gaseous GaClI⁻, singlet, anion of: chloroiodogallium by ωB97X-D3(BJ) -> distance between the gallium and chlorine atoms 2.342 angstrom, distance between the gallium and iodine atoms 2.748 angstrom, θ(Cl–Ga–I) 99 °
gaseous GaCl2(OH2)⁺, singlet, cation of: aquadichlorogallium by ωB97X-D3(BJ) -> r(Ga-Cl) (center to ligand) 2.055 angstrom, distance between the gallium and oxygen atoms 1.963 angstrom, angle between two Ga–Cl bonds 149 °, θ(Cl–Ga–O) 106 °
gaseous GaCl2(NHtBu) by PBE0-D3(BJ) -> d(Ga-Cl), centre to ligand 2.121 angstrom, d(Ga-N), centre to ligand 1.784 angstrom, central Ga atomic charge from intrinsic atomic orbitals 0.86 e, central-atom Ga charge from Bader charge analysis 1.63 e
gaseous GaCl by PBE0-D3(BJ) -> d(Ga-Cl), centre to ligand 2.215 angstrom, central Ga atomic charge from intrinsic atomic orbitals 0.38 e, central-atom Ga charge from Bader charge analysis 0.66 e
gaseous GaCl2(NMe2), name: dichloro(dimethylamido)gallium by ωB97X-D3(BJ) -> r(Ga-Cl) (center to ligand) 2.124 angstrom, distance between the gallium and nitrogen atoms 1.792 angstrom, angle between two Ga–Cl bonds 119 °, θ(Cl–Ga–N) 121 °
gaseous GaCl(OH)2⁺, doublet, cation of: chlorodihydroxogallium by ωB97X-D3(BJ) -> distance between the gallium and chlorine atoms 2.047 angstrom, shortest central atom–ligand distance d(Ga–O) 1.720 angstrom, max. central atom-ligand distance d(Ga-O) 2.053 angstrom, minimum bond angle θ(Cl–Ga–O) 104 °, ∠(Cl–Ga–O)_max 160 °, angle between two Ga–O bonds 96 °
gaseous GaCl3(NMe3)⁻, doublet, anion of: trichloro(trimethylamine)gallium by ωB97X-D3(BJ) -> r(Ga-Cl) (center to ligand) 2.393 angstrom, distance between the gallium and nitrogen atoms 2.262 angstrom, minimum Cl-Ga-Cl angle 119 °, maximum Cl-Ga-Cl angle 120 °, θ(Cl–Ga–N) 88 °
gaseous GaCl3(AsH3) by PBE0-D3(BJ) -> d(Ga-Cl), centre to ligand 2.141 angstrom, d(Ga-As), centre to ligand 2.589 angstrom, central Ga atomic charge from intrinsic atomic orbitals 0.67 e, central-atom Ga charge from Bader charge analysis 1.57 e
gaseous GaCl2(NEtMe)⁻, doublet, anion of: dichloro(ethylmethylamido)gallium by ωB97X-D3(BJ) -> r(Ga-Cl) (center to ligand) 2.279 angstrom, distance between the gallium and nitrogen atoms 1.902 angstrom, angle between two Ga–Cl bonds 109 °, minimum bond angle θ(Cl–Ga–N) 105 °, ∠(Cl–Ga–N)_max 106 °
gaseous GaCl2(Me-amd)⁺, doublet, cation of: dichloro(N,N'-dimethylacetamidinato)gallium by ωB97X-D3(BJ) -> r(Ga-Cl) (center to ligand) 2.099 angstrom, r(Ga-N) (center to ligand) 2.063 angstrom, angle between two Ga–Cl bonds 130 °, θ(Cl–Ga–N) 111 °, angle between two Ga–N bonds 63 °
gaseous GaCl2(NHtBu)⁺, doublet, cation of: (tert-butylamido)dichlorogallium by ωB97X-D3(BJ) (remark: the ion is at best metastable) -> r(Ga-Cl) (center to ligand) 2.078 angstrom, distance between the gallium and nitrogen atoms 1.957 angstrom, angle between two Ga–Cl bonds 135 °, minimum bond angle θ(Cl–Ga–N) 112 °, ∠(Cl–Ga–N)_max 113 °
gaseous GaCl2(NH2)⁻, doublet, anion of: amidodichlorogallium by ωB97X-D3(BJ) -> r(Ga-Cl) (center to ligand) 2.290 angstrom, distance between the gallium and nitrogen atoms 1.909 angstrom, angle between two Ga–Cl bonds 109 °, θ(Cl–Ga–N) 106 °
ligand-exchange pathway from Ga(CH3)3 + SiCl4 to Ga(CH3)2Cl + SiCl3CH3 in the gas phase by ωB97X-D3(BJ) -> Ga-Cl distance (new bond, first product) 2.17 angstrom, first-product Mayer bond order for the newly created Ga–Cl bond 1.04, Hirshfeld partial charge on the Ga atom of the first product 0.53 e, newly formed Si–C bond distance in product 2 1.84 angstrom, Mayer bond index for the Si-C bond formed in the second product 1.18, q_Hirshfeld(Si) in product 2 0.36 e
gaseous GaClBr2⁻, doublet, anion of: dibromochlorogallium by ωB97X-D3(BJ) -> distance between the gallium and chlorine atoms 2.247 angstrom, r(Ga-Br) (center to ligand) 2.404 angstrom, angle between two Ga–Br bonds 108 °, minimum bond angle θ(Br–Ga–Cl) 107 °, ∠(Br–Ga–Cl)_max 108 °
gaseous GaCl3(NH3), name: amminetrichlorogallium by ωB97X-D3(BJ) -> r(Ga-Cl) (center to ligand) 2.152 angstrom, distance between the gallium and nitrogen atoms 2.067 angstrom, angle between two Ga–Cl bonds 117 °, θ(Cl–Ga–N) 101 °
gaseous GaCl2(OH2), name: aquadichlorogallium by ωB97X-D3(BJ) -> r(Ga-Cl) (center to ligand) 2.193 angstrom, distance between the gallium and oxygen atoms 2.172 angstrom, angle between two Ga–Cl bonds 115 °, θ(Cl–Ga–O) 91 °
gaseous [GaCl2(OtBu)]2 by PBE0-D3(BJ) -> d(Ga-Cl), centre to ligand 2.133 angstrom, d(Ga-O), centre to ligand 1.898 angstrom, central Ga atomic charge from intrinsic atomic orbitals 0.91 e, central-atom Ga charge from Bader charge analysis 1.79 e, through-space distance between the two central atoms 2.900 angstrom
gaseous GaCl2(NEt2)⁻, doublet, anion of: dichloro(diethylamido)gallium by ωB97X-D3(BJ) -> r(Ga-Cl) (center to ligand) 2.280 angstrom, distance between the gallium and nitrogen atoms 1.895 angstrom, angle between two Ga–Cl bonds 110 °, minimum bond angle θ(Cl–Ga–N) 105 °, ∠(Cl–Ga–N)_max 106 °
gaseous GaCl2(StBu), name: (tert-butanethiolato)dichlorogallium by ωB97X-D3(BJ) -> r(Ga-Cl) (center to ligand) 2.125 angstrom, distance between the gallium and sulfur atoms 2.154 angstrom, angle between two Ga–Cl bonds 115 °, minimum bond angle θ(Cl–Ga–S) 117 °, ∠(Cl–Ga–S)_max 128 °
gaseous GaCl3(C2H4) by PBE0-D3(BJ) -> d(Ga-Cl), centre to ligand 2.133 angstrom, d(Ga-C), centre to ligand 2.570 angstrom, central Ga atomic charge from intrinsic atomic orbitals 0.79 e, central-atom Ga charge from Bader charge analysis 1.61 e
gaseous GaCl(NH2), name: amidochlorogallium by ωB97X-D3(BJ) -> distance between the gallium and chlorine atoms 2.166 angstrom, distance between the gallium and nitrogen atoms 1.826 angstrom, θ(Cl–Ga–N) 115 °
ligand-exchange pathway from GaF3 + AlCl3 to GaClF2 + AlCl2F in the gas phase by ωB97X-D3(BJ) -> Ga-Cl distance (new bond, first product) 2.09 angstrom, first-product Mayer bond order for the newly created Ga–Cl bond 1.22, Hirshfeld partial charge on the Ga atom of the first product 0.72 e, newly formed Al–F bond distance in product 2 1.64 angstrom, Mayer bond index for the Al-F bond formed in the second product 1.15, q_Hirshfeld(Al) in product 2 0.64 e
gaseous GaCl(OH)2⁻, doublet, anion of: chlorodihydroxogallium by ωB97X-D3(BJ) -> distance between the gallium and chlorine atoms 2.315 angstrom, shortest central atom–ligand distance d(Ga–O) 1.860 angstrom, max. central atom-ligand distance d(Ga-O) 1.870 angstrom, minimum bond angle θ(Cl–Ga–O) 104 °, ∠(Cl–Ga–O)_max 111 °, angle between two Ga–O bonds 105 °